According to r2SCAN, Sc2Ni6B (Fm-3m) has a ρ_calc of 7.10 g/cm³, a formation energy with respect to competing phases of -14 meV/atom, a cohesive energy E_c of 5.15 eV/atom and a N(E_F) of 0.52 per eV per atom.
At the r2SCAN level, FeNiSb4 (P2/m) shows a ρ_calc of 8.00 g/cm³, a formation energy with respect to competing phases of 41 meV/atom, a cohesive energy E_c of 3.31 eV/atom and a N(E_F) of 0.24 per eV per atom. Measurements on Fe0.5Ni0.5Sb2 (alloy, loellingite, Pnnm) find a density of 8.12 g/cm³.
According to r2SCAN, Ca2CoRu3B4 (P-4m2) has a ρ_calc of 5.44 g/cm³, a formation energy with respect to competing phases of 27 meV/atom, a cohesive energy E_c of 5.62 eV/atom and a N(E_F) of 0.34 per eV per atom.
At the r2SCAN+rVV10 level, TlGe3SbTe5 (Cm) shows a ρ_calc of 6.61 g/cm³, a formation energy with respect to competing phases of 41 meV/atom and a cohesive energy E_c of 3.08 eV/atom.
At the r2SCAN level, YAl7N8 (Cm) shows a ρ_calc of 3.59 g/cm³, a formation energy with respect to competing phases of 152 meV/atom and a cohesive energy E_c of 5.74 eV/atom.
At the r2SCAN+rVV10 level, Bi2MgTe4 (R-3m) shows a ρ_calc of 6.94 g/cm³, a formation energy with respect to competing phases of 9 meV/atom and a cohesive energy E_c of 2.89 eV/atom.
At the r2SCAN level, Pd5Au7 (C2/m) shows a ρ_calc of 16.11 g/cm³, a formation energy with respect to competing phases of 31 meV/atom, a cohesive energy E_c of 3.78 eV/atom and a N(E_F) of 0.36 per eV per atom.
According to r2SCAN, Sc2TiN3 (C2/m) has a ρ_calc of 4.69 g/cm³, a formation energy with respect to competing phases of 4 meV/atom, a cohesive energy E_c of 6.62 eV/atom and a N(E_F) of 0.24 per eV per atom.
At the r2SCAN level, V2AlN (P63/mmc) shows a ρ_calc of 5.08 g/cm³, a formation energy with respect to competing phases of 33 meV/atom, a cohesive energy E_c of 5.33 eV/atom and a N(E_F) of 0.50 per eV per atom.
According to r2SCAN+rVV10, KAg2Cl3 (Immm) has a ρ_calc of 4.10 g/cm³, a formation energy with respect to competing phases of 29 meV/atom and a cohesive energy E_c of 3.05 eV/atom.
According to r2SCAN, CaCu4In (F-43m) has a ρ_calc of 7.32 g/cm³, a formation energy with respect to competing phases of 22 meV/atom, a cohesive energy E_c of 3.53 eV/atom and a N(E_F) of 0.45 per eV per atom.
At the r2SCAN level, La2Co2Ag (P4/mbm) shows a ρ_calc of 7.43 g/cm³, a formation energy with respect to competing phases of 166 meV/atom, a cohesive energy E_c of 4.01 eV/atom and a N(E_F) of 0.79 per eV per atom.
According to r2SCAN+U, SrFe2(P2O7)2 (P-1) has a ρ_calc of 3.52 g/cm³ and a formation energy with respect to competing phases of -20 meV/atom.
At the r2SCAN+U level, Ca6FeRh3O12 (R32) shows a ρ_calc of 5.06 g/cm³ and a formation energy with respect to competing phases of 53 meV/atom.
According to r2SCAN+rVV10, Ba2GeTe2Se2 (P2_1/m) has a ρ_calc of 5.34 g/cm³, a formation energy with respect to competing phases of -10 meV/atom and a cohesive energy E_c of 4.16 eV/atom.
According to r2SCAN, Mn3FeGe2 (Ibam) has a ρ_calc of 6.95 g/cm³, a formation energy with respect to competing phases of 8 meV/atom, a cohesive energy E_c of 3.85 eV/atom and a N(E_F) of 0.70 per eV per atom.
At the r2SCAN level, CoZnGa (P4/nmm) shows a ρ_calc of 8.47 g/cm³, a formation energy with respect to competing phases of 116 meV/atom, a cohesive energy E_c of 3.04 eV/atom and a N(E_F) of 0.39 per eV per atom.
At the r2SCAN level, ZrTi3As4 (P3m1) shows a ρ_calc of 6.14 g/cm³, a formation energy with respect to competing phases of 9 meV/atom, a cohesive energy E_c of 5.02 eV/atom and a N(E_F) of 0.44 per eV per atom.
At the r2SCAN level, Sr5Si2Bi (I4/mcm) shows a ρ_calc of 4.29 g/cm³, a formation energy with respect to competing phases of -31 meV/atom, a cohesive energy E_c of 3.29 eV/atom and a N(E_F) of 0.05 per eV per atom.
At the r2SCAN level, Ag2In2GeS6 (Cc) shows a ρ_calc of 4.54 g/cm³, a formation energy with respect to competing phases of 0 meV/atom and a cohesive energy E_c of 3.45 eV/atom. When it is measured, the density is 4.6604 g/cm³ (monoclinic, calculated from X-ray cell, X-ray diffraction).
According to r2SCAN, Dy3CrS6 (Pnnm) has a ρ_calc of 6.10 g/cm³ and a formation energy with respect to competing phases of -4 meV/atom.
At the r2SCAN+U level, CoV3O8 (Iba2) shows a ρ_calc of 3.81 g/cm³ and a formation energy with respect to competing phases of -6 meV/atom.
According to r2SCAN, Cd2Sn2Sb3N (C2) has a ρ_calc of 6.07 g/cm³, a formation energy with respect to competing phases of 146 meV/atom, a cohesive energy E_c of 2.56 eV/atom and a N(E_F) of 0.01 per eV per atom.
At the r2SCAN level, Fe13Ge3 (Pm-3m) shows a ρ_calc of 8.14 g/cm³, a formation energy with respect to competing phases of 31 meV/atom, a cohesive energy E_c of 4.55 eV/atom and a N(E_F) of 0.65 per eV per atom.
At the r2SCAN level, YAlO3 (yttrium orthoaluminate) (Pnma) shows a ρ_calc of 5.35 g/cm³, a formation energy with respect to competing phases of -2 meV/atom and a cohesive energy E_c of 6.88 eV/atom. When YAlO3 (Pnma) is measured, the density is 5.35 g/cm³ (orthorhombic perovskite).
According to r2SCAN+U, VO (Pmmn) has a ρ_calc of 5.55 g/cm³ and a formation energy with respect to competing phases of -2 meV/atom. In the lab, VO (Fm-3m) shows a density of 5.758 g/cm³.
At the r2SCAN+rVV10 level, HgCo2S4 (Fd-3m) shows a ρ_calc of 6.28 g/cm³, a formation energy with respect to competing phases of 20 meV/atom and a cohesive energy E_c of 3.71 eV/atom.
At the r2SCAN level, HfPtAl (P-62m) shows a ρ_calc of 12.80 g/cm³, a formation energy with respect to competing phases of 7 meV/atom, a cohesive energy E_c of 6.35 eV/atom and a N(E_F) of 0.65 per eV per atom.
At the r2SCAN level, Ag2CuAsS4 (I-42m) shows a ρ_calc of 4.78 g/cm³ and a cohesive energy E_c of 3.20 eV/atom.
At the r2SCAN level, Nb2CrB2 (P4/mbm) shows a ρ_calc of 7.54 g/cm³, a formation energy with respect to competing phases of 23 meV/atom, a cohesive energy E_c of 6.40 eV/atom and a N(E_F) of 0.27 per eV per atom.
According to r2SCAN+rVV10, palmierite-type lead orthovanadate has a ρ_calc of 7.61 g/cm³, a formation energy with respect to competing phases of 15 meV/atom and a cohesive energy E_c of 5.32 eV/atom.
At the r2SCAN level, BaB6 (barium hexaboride) (Pm-3m) shows a ρ_calc of 4.32 g/cm³, a formation energy with respect to competing phases of -503 meV/atom, a cohesive energy E_c of 6.10 eV/atom and a N(E_F) of 0.01 per eV per atom. In experiments on BaB6 (Pm-3m), the density is 4.36 g/cm³ (cubic, 289 K).